Computed values

* Mn2Ti3Hf (P4/mmm, no. 123): rMS-RPBEl electronic density of states near the Fermi level (within about 0.2 eV) 1.024 states/eV per atom
* Ga3ZnPd2Ir4Fe2Ti4 (Fmm2, no. 42): MACE-MPA-0 (machine-learned potential) vt (polycrystal) 2.195 km s⁻¹, ΘD (elastic) 304.2 K
* Ir7Co (Fm-3m), Ni substituting for Co, 1 in 4: PBEsol+DMFT largest long-lived d-shell local moment in the paramagnetic state 0.870 Bohr magnetons, maximum equal-time d-shell moment 1.681 Bohr magnetons
* Cu2AgCo2 (R-3m, no. 166): PBEsol+DMFT largest long-lived d-shell local moment in the paramagnetic state 1.077 Bohr magnetons, maximum equal-time d-shell moment 1.701 Bohr magnetons
* CaSrBa2O4 (P4/mmm, no. 123): r2SCAN meta-GGA (remark: doubtful) hole effective mass (harmonic mean over directions) 0.879 mₑ
* Zr4Cu6AlGa (Fmm2): r²SCAN-L (remark: doubtful: it includes the strain energy of another functional's geometry) E_form -0.25 eV atom⁻¹
* TlBeBr3 (C2/m, no. 12): HSE06 hybrid DFT a-axis lattice constant 11.75 angstrom, lattice constant b 9.346 angstrom, lattice constant c 5.887 angstrom, density ρ 4.678 g/cm3, average nearest-neighbor distance ⟨dNN⟩ 2.389 angstrom, lattice angle β of the conventional cell 95.75 degrees
* ZnCu14Au (Amm2, no. 38), neutral C interstitial, vs. pure elements, 48 atoms/cell: r2SCAN meta-GGA defect formation energy 2.36 eV
* Ga4In4S3Se5 (P3m1, no. 156): HSE06+D3(BJ) computed max. energy gap near EF 1.473 eV, computed gap between the highest occupied and lowest unoccupied levels 1.473 eV
* SiGe (Cmc21, no. 36): HSE06 hybrid DFT computed max. energy gap near EF 0.833 eV, computed gap between the highest occupied and lowest unoccupied levels 0.833 eV; vs experimental value: Si0.5Ge0.5 (alloy, amorphous): optical gap = 1.43 eV (film, hydrogenated a-Si,Ge:H, about 50 at.% Ge, magnetron sputtered, Tauc plot)
* Nb6C3N (R3), neutral Nb vacancy (site 1 of 2), 40-atom cell: HSE06 hybrid DFT electronic density of states near the Fermi level (within about 0.4 eV) 0.364 states/eV per atom
* 4H-SiC (P63mc, no. 186): evGW0@r²SCAN computed max. energy gap near EF 3.266 eV, computed gap between the highest occupied and lowest unoccupied levels 3.266 eV; vs experimental value: band gap = 3.2 eV (4H, 300 K)
* Al3GaN2P2 (P3m1, no. 156): GAM (remark: doubtful: it includes the strain energy of another functional's geometry) E_form 0.04 eV atom⁻¹
* Sc4GaC2Bi (P-6m2), (11-20) surface, 8.4 Å film: HISS computed VBM–CBM gap 0.00 eV
* AuSc4Se3 (P2/c, no. 13), neutral H interstitial, 32 atoms/cell: DFT-LDA electronic density of states near the Fermi level (within about 0.4 eV) 0.549 states/eV per atom
* SnHgAg2S2Se2 (C2, no. 5), substitutional Au on the Ag site, x_Au = 12.5%: evGW0@r²SCAN computed max. energy gap near EF 0.625 eV, computed gap between the highest occupied and lowest unoccupied levels 0.625 eV
* Co2NbMg, (110) thin film, ≈11 Å thick, Mg → In substitution at the outermost Mg sites: HSEsol computed VBM–CBM gap 0.00 eV
* LiNbO3-type SnMgO3(11-20) surface, 10.5 Å thin film: SCAN (remark: doubtful: it includes the strain energy of another functional's geometry) E_surf 1.85 J m-2
* Ba3In2Bi3Sb (Cm): MACE-MPA-0 (machine-learned potential) vt (polycrystal) 1.273 km s⁻¹, ΘD (elastic) 125.2 K
* NiK2O2, (110) thin film, ≈11 Å thick, Ni → Fe substitution at the outermost Ni sites: HSE06 hybrid DFT electron affinity χ 1.64 eV
* YLiB4H16 (P-42m, no. 111), neutral H vacancy (site 1 of 3), vs. pure elements, 44 atoms/cell: rev-vdW-DF2 defect formation energy 1.92 eV
* Ag2TeS (P1), Pt substituting for Ag (site 3 of 4), 1 in 16: AM05 (remark: doubtful: it includes the strain energy of another functional's geometry) substitution energy -0.01 eV
* Rh2B(0 1 0) surface (Pnma, no. 62), 5.7 Å thin film: r2SCAN meta-GGA E_surf 2.04 J m-2
* L12 Pd3Ti(3 1 1) surface, 5.8 Å thin film: DFT-LDA electronic density of states near the Fermi level (within about 0.2 eV) 0.587 states/eV per atom
* Mn2BaC2(1 0 1) surface (I4/mmm, no. 139), 10.2 Å thin film: PBEsol+DMFT computed VBM–CBM gap 0.00 eV
* GaCo3Sc2 (P63/mmc, no. 194): HSE06 hybrid DFT computed VBM–CBM gap 0.00 eV
* CuAu2, (001) thin film, ≈11 Å thick, Au → Zn substitution at the outermost Au sites: HISS electronic density of states near the Fermi level (within about 0.2 eV) 0.238 states/eV per atom
* Cd2HgSSe2 (P3m1), (11-20) surface, 6.4 Å film: HISS ionization potential (IP) 6.38 eV
* Ni4Zr3HfGe4 (Pm, no. 6): DFT (PBEsol) electronic density of states near the Fermi level (within about 0.4 eV) 0.460 states/eV per atom, HfNiGe–ZrNiGe mixing energy (Pnma endmembers as reference) 0.166 meV/atom
* Ni2AuCu (P4mm), (110) surface, 3.8 Å film: HSEsol electronic density of states near the Fermi level (within about 0.2 eV) 0.158 states/eV per atom, spin polarisation near the Fermi level 32.81 %, maximum site-projected spin moment 0.976 Bohr magnetons
* NiFePd2Co6 (Amm2, no. 38): r2SCAN meta-GGA (remark: doubtful: it includes the strain energy of another functional's geometry) Co3PdNi–Co3PdFe mixing energy (Cmcm endmembers as reference) 2.425 meV/atom
* AlGaHgS3Se (P1, no. 1): r²SCAN+rVV10 computed max. energy gap near EF 1.978 eV, computed gap between the highest occupied and lowest unoccupied levels 1.978 eV